Computed values

We ran r2SCAN on a (10-10)-oriented Zn2Ni2NbTi surface (P-3m1) (film thickness 14.7 Å) and found that its surface formation energy is 2.49 J m⁻².
When the (100) surface of MgTaRh2 (I4/mmm) (8.4 Å film) is calculated with PBEsol, the surface formation energy is 2.13 J m⁻².
When a (10-10)-oriented BiMg5 surface (P-62m) (film thickness 9.6 Å) is calculated with PET-OMat-S (machine-learned potential), the surface formation energy is 0.61 J m⁻².
We ran MACE-MPA-0 (machine-learned potential) on a (100)-oriented TiWSi2 surface (Pmn21) (film thickness 6.0 Å) and found that its surface formation energy is 1.70 J m⁻².
We ran PET-MAD-S 1.6 (machine-learned potential) on a (001)-oriented SnPb2S3 surface (Immm) (film thickness 12.4 Å) and found that its surface formation energy is 0.25 J m⁻².
When the (010) face of Co2P2O7 (cobalt pyrophosphate) (P21/c) (film thickness 4.8 Å) is calculated with r2SCAN (remark: not the ground state), the surface formation energy is 0.75 J m⁻².
We ran r2SCAN+SOC on a (10-11)-oriented hexagonal yttrium disilicide surface (film thickness 15.7 Å) (remark: doubtful: it includes the strain energy of another functional's geometry) and found that its surface formation energy is 0.63 J m⁻².
When a (100)-oriented Sn3In surface (I4/mmm) (film thickness 9.3 Å) is calculated with r2SCAN, the surface formation energy is 0.32 J m⁻².